Simulation summary

Mg4SnSb [P4/mmm], (101) surface, 11.8 Å film / LDA (remark: doubtful) / D(E) averaged from about 0.2 eV below to about 0.2 eV above EF 0.503 states/eV per atom
L12 MnPt3 [Pm-3m], Ta substituting for Mn, 1 in 8 / PBEsol / degree of spin polarisation around EF 33.27 % / total spin moment per cell 29.72 Bohr magnetons / maximum atom-resolved spin moment 3.802 Bohr magnetons